tetragonal Co1 Ru2 Sc3 (P4/mmm, tetragonal), (110) face, 8.9 Å film | MACE-MPA-0 (machine-learned potential) | specific surface energy: 1.75 J m⁻²